Simulation summary

r2SCAN meta-GGA predicts that MgIr3 in Imm2 has a volume of 14.4 Å³ per atom.

r2SCAN meta-GGA gives LaRh2Ge2 in I4/mmm a volume of 18.7 Å³ per atom.